## OH-terminated α-cristobalite SiO2(101) with 4.9 OH nm⁻² as single silanols, reaction O-BH2* + H2O → O-BH(OH)* + H2 (co-reactant's ligand exchange; following O-H* + BH3 → O-BH2* + H2; the grafted B is bonded to one O of the surface), computational cell spanning 1.63 nm^2
transition-state theory on r2SCAN+rVV10 results
remark: this method missed its lab check on barriers
log10 of the rate constant of crossing the barrier in s⁻¹ (from the adsorbed state, 300 °C): 6.7
log10 of the rate constant of crossing the barrier in s⁻¹ (from the adsorbed state, 400 °C): 7.5

## a-Ga-Zn-O (cation ratio Ga:Zn = 5:1), O atom (bonded to 2 Ga and 1 Zn; 2.80 Å from the defect) at an O vacancy (charge 0; the missing O was bonded to 3 Ga; nearest metals Ga at 1.5 Å, Ga at 1.6 Å, Ga at 2.2 Å, Ga at 3.1 Å and Zn at 3.5 Å)
HSE06 on r2SCAN geometries results
remark: such values missed their lab check; a learned potential made the glass
quadrupole coupling C_Q of ¹⁷O: 5.59 MHz

## In-Ga-Zn oxide (amorphous, 1:3:2 metal atomic ratio), O atom (neighbours Ga at 1.82 Å (which has 4 O), Ga at 1.89 Å (5 O), Zn at 1.97 Å (5 O)), non-defective cell, melt-quench realization 6
HSE06 ΔSCF on r2SCAN geometries results
remark: not checked against measurements; a learned potential made the glass
core-level O 1s binding-energy shift (relative to its element's mean in the defect-free film): -0.01 eV

## anatase TiO2(001) hydroxylated to 4.7 terminal OH groups/nm², O atom (in C6H15O3Ti; bonded to C and Ti, and to Ti of the surface) of the adsorbed product of the step O-H* + Ti(OEt)4 → O-Ti(OEt)3* + EtOH, θ = 0.78 nm⁻²
r2SCAN+rVV10 results
remark: the real surface's full reconstruction is left out; the product may have lower forms
bond length O-C: 1.44 Å
bond length O-Ti: 1.98 Å
bond length O-Ti (to the surface): 2.00 Å
height above the adsorbate-free surface's top heavy atom: 0.4 Å